| formula | space group | case | theory | remark | result |
|---|---|---|---|---|---|
| Ir2Ni | Immm | - | PBEsol | - | frequency of the lowest Γ-point optical mode (negative values denote imaginary frequencies) 152.4 cm⁻¹; electron-phonon interaction constant lambda 0.335; mean free path le of conduction electrons at 300 K 6.314 nm |
| Zr4CN3 | Pmmm | - | HSE06 | - | θD from elastic constants 713.3 K |
| K4SeTe | R-3m | constrained to the Rb4SeTe lattice | PBEsol | - | calculated minimum vertical band gap 1.747 eV |
| ZrWN2 | P-6 | - | PBEsol | - | elastic modulus C33 623.2 GPa; elastic modulus C44 167.7 GPa; Poisson's ratio (Voigt–Reuss–Hill average) 0.266; longitudinal sound speed in the polycrystalline material 6.869 km/s; polycrystalline shear wave velocity 3.877 km/s; θD from elastic constants 568.5 K |
| Sr2Lu2Cu2Se3S3 | Cm | uniaxially strained by -1.5% along [010] | PBEsol | - | volume 21 Å3/atom |
| RbScTe2 | P63/mmc | - | MS2 | - | volume 34 Å3/atom |
| TaPt8 | I4/mmm | uniaxially strained by -0.8% along [100] | PET-OMat-S (machine-learned potential) | - | energy relative to the unstrained structure 0.734 meV per atom; σ_uniaxial (tensile > 0) -1.913 GPa |
| Cu2InGaSe2S2 | Fmm2 | - | HSE06 | - | volume 22 Å3/atom |
| Sc2AlN3 | I4/mmm | P = 1.5 GPa | PET-MAD-S 1.6+D3(BJ) (machine-learned potential) | without LO-TO splitting | ω_max(Γ) 747 cm⁻¹ |
| Ga4PAsSb2 | P-4m2 | - | HSE06 | - | calculated minimum vertical band gap 0.726 eV; reciprocal of the direction-averaged inverse hole effective mass 0.117 m0 |
| CaPdAuAg | I-4m2 | - | PBEsol | without LO-TO splitting | ω_max(Γ) 226 cm⁻¹ |
| NbRh5 | Cmmm | (001) biaxial strain, ε = -2.4% | r2SCAN+SOC | - | calculated electronic band gap 0.0 eV |